{"compound": "Ta3AlC2 MAX phase", "system": "+2% biaxial strain in the (0001) plane, other dimensions held", "method": "WC", "density of states within about 0.4 eV of the Fermi energy [states/eV per atom]": 0.262}
{"compound": "MoReS4", "space_group": "C2/m", "system": "+1% uniaxial strain along [001]", "method": "PBE+D3(BJ)", "density of states within about 0.4 eV of the Fermi energy [states/eV per atom]": 0.412, "E(ε) − E(0) [meV/atom]": 0.717, "uniaxial stress (tension positive) [GPa]": 1.452}
{"compound": "W2Mo2GeSi7", "space_group": "P4mm", "system": "-2.4% biaxial strain in the (001) plane", "method": "PBE", "density of states within about 0.4 eV of the Fermi energy [states/eV per atom]": 0.158, "E(ε) − E(0) [meV/atom]": 24.68, "mean in-plane stress σ∥ (positive = tensile) [GPa]": -12.22}
{"compound": "TiRu3O8", "space_group": "Immm", "system": "+1.6% biaxial strain in the (001) plane", "method": "LAK", "density of states within about 0.4 eV of the Fermi energy [states/eV per atom]": 0.635}
{"compound": "B2 CoFe", "space_group": "Pm-3m", "experimental value": "ordered moment = 2.9 μB (for Fe)", "method": "PBE", "remark": "doubtful: the cells may differ in a second way, such as a distortion that only some of them made, so their differences needn't come from the stated change", "density of states within about 0.4 eV of the Fermi energy [states/eV per atom]": 0.665, "spin polarisation of the electronic states near the Fermi level [%]": -53.93, "maximum atom-resolved spin moment [Bohr magnetons]": 2.808, "energy difference ΔE with respect to the R-3m ordered configuration [meV/atom]": -122.3}
{"compound": "Fe6Co5Ni", "space_group": "Cmmm", "system": "+1% biaxial strain in the (001) plane", "method": "WC", "density of states within about 0.4 eV of the Fermi energy [states/eV per atom]": 0.941, "spin polarisation of the electronic states near the Fermi level [%]": -66.25, "maximum atom-resolved spin moment [Bohr magnetons]": 2.787}
{"compound": "V5B2Si", "space_group": "I4/mcm", "method": "WC", "density of states within about 0.4 eV of the Fermi energy [states/eV per atom]": 0.480}
{"compound": "RuCo3Si8", "space_group": "R-3m", "system": "at 2 GPa", "method": "PBEsol", "density of states within about 0.4 eV of the Fermi energy [states/eV per atom]": 0.346}
{"compound": "VMoSe3Te", "space_group": "P3m1", "system": "on the lattice of WMoSe3Te", "method": "PBE+D3(BJ)", "density of states within about 0.4 eV of the Fermi energy [states/eV per atom]": 0.338, "spin polarisation of the electronic states near the Fermi level [%]": -24.81, "maximum atom-resolved spin moment [Bohr magnetons]": 0.886}
{"compound": "Ga4Al4N7Sb", "space_group": "Pm", "method": "PBEsol", "density of states within about 0.4 eV of the Fermi energy [states/eV per atom]": 0.094}
{"compound": "InAl5N3P3", "space_group": "P3m1", "method": "PBE", "density of states within about 0.4 eV of the Fermi energy [states/eV per atom]": 0.077}
{"compound": "ordered NbS0.5Se1.5", "space_group": "P-6m2", "system": "+1.5% biaxial strain in the (0001) plane, other dimensions held", "method": "RPBE", "remark": "doubtful", "density of states within about 0.4 eV of the Fermi energy [states/eV per atom]": 0.717}
{"compound": "ordered Hf0.5Ti0.5O", "space_group": "P-6", "method": "PBEsol", "density of states within about 0.4 eV of the Fermi energy [states/eV per atom]": 0.159}
{"compound": "Hf2W5N7", "space_group": "C2/m", "system": "on the lattice of Hf2Nb5N7", "method": "r2SCAN", "density of states within about 0.4 eV of the Fermi energy [states/eV per atom]": 0.257}
{"compound": "Mo3AlC2 MAX phase", "system": "-2.4% biaxial strain in the (0001) plane", "method": "PBEsol", "density of states within about 0.4 eV of the Fermi energy [states/eV per atom]": 0.755, "mean in-plane stress σ∥ (positive = tensile) [GPa]": -9.046}
{"compound": "Nb3Mo3Co7", "space_group": "R3m", "system": "-2% uniaxial strain along [0001]", "method": "PBEsol", "density of states within about 0.4 eV of the Fermi energy [states/eV per atom]": 1.141}
{"compound": "NbWV2O8", "space_group": "Imm2", "method": "r2SCAN", "density of states within about 0.4 eV of the Fermi energy [states/eV per atom]": 0.275, "spin polarisation of the electronic states near the Fermi level [%]": 70.98, "maximum atom-resolved spin moment [Bohr magnetons]": 1.886}
{"compound": "Hf3Al3C5", "space_group": "P63/mmc", "method": "r2SCAN", "density of states within about 0.4 eV of the Fermi energy [states/eV per atom]": 0.075}
{"compound": "cubic spinel CuRh2O4", "method": "PBE", "remark": "doubtful", "density of states within about 0.4 eV of the Fermi energy [states/eV per atom]": 0.669}
{"compound": "Al2B4N5Sb", "space_group": "P3m1", "method": "PBE+D3(BJ)", "remark": "doubtful: the k-mesh, or the interpolation on it, may be too coarse", "density of states within about 0.4 eV of the Fermi energy [states/eV per atom]": 0.135}
{"compound": "WMoB4", "space_group": "R-3m", "system": "+1.5% biaxial strain in the (10-10) plane, other dimensions held", "method": "PBEsol", "density of states within about 0.4 eV of the Fermi energy [states/eV per atom]": 0.295, "E(ε) − E(0) [meV/atom]": 9.740, "mean in-plane stress σ∥ (positive = tensile) [GPa]": 11.84}
{"compound": "TaNb6N7", "space_group": "R-3", "method": "r²SCAN+SOC", "density of states within about 0.4 eV of the Fermi energy [states/eV per atom]": 0.399}
{"compound": "SbB7P8", "space_group": "Pmm2", "method": "LDA", "density of states within about 0.4 eV of the Fermi energy [states/eV per atom]": 0.236}
{"compound": "rock-salt HfN", "method": "PBEsol", "density of states within about 0.4 eV of the Fermi energy [states/eV per atom]": 0.286, "largest normal-mode wavenumber at the simulation cell's Brillouin-zone center [cm-1]": 519.6}
{"compound": "PbSi5Ge6", "space_group": "P3m1", "system": "+1% uniaxial strain along [0001]", "method": "PBE", "density of states within about 0.4 eV of the Fermi energy [states/eV per atom]": 0.134, "E(ε) − E(0) [meV/atom]": 0.631, "uniaxial stress (tension positive) [GPa]": 0.969}
{"compound": "Mo3VSe4Te4", "space_group": "Cm", "system": "-0.5% uniaxial strain along [100]", "method": "r²SCAN+rVV10", "density of states within about 0.4 eV of the Fermi energy [states/eV per atom]": 0.429, "E(ε) − E(0) [meV/atom]": 0.102, "uniaxial stress (tension positive) [GPa]": -0.194}
{"compound": "YNi4B", "space_group": "P6/mmm", "system": "+3% uniaxial strain along [11-20]", "method": "r2SCAN", "density of states within about 0.4 eV of the Fermi energy [states/eV per atom]": 0.545}
{"compound": "PtNi3Ge2Si2", "space_group": "Pm", "system": "-0.5% uniaxial strain along [010]", "method": "PBEsol", "density of states within about 0.4 eV of the Fermi energy [states/eV per atom]": 0.303, "E(ε) − E(0) [meV/atom]": 0.085, "uniaxial stress (tension positive) [GPa]": -0.597}
{"compound": "ZrTa3Nb4N8", "space_group": "P3m1", "system": "-0.5% biaxial strain in the (0001) plane", "method": "rev-vdW-DF2", "density of states within about 0.4 eV of the Fermi energy [states/eV per atom]": 0.226}
{"compound": "ZrMo2SnS8", "space_group": "P2", "method": "LDA", "density of states within about 0.4 eV of the Fermi energy [states/eV per atom]": 0.536}
{"compound": "ordered GeS1.5Se0.5", "space_group": "Imm2", "method": "PBE", "density of states within about 0.4 eV of the Fermi energy [states/eV per atom]": 0.177}
{"compound": "TaMn2", "space_group": "P6_3/mmc", "method": "PBEsol", "remark": "doubtful: the average over energy may be far from the value at the Fermi level itself, and can even change the other way", "density of states within about 0.4 eV of the Fermi energy [states/eV per atom]": 1.421}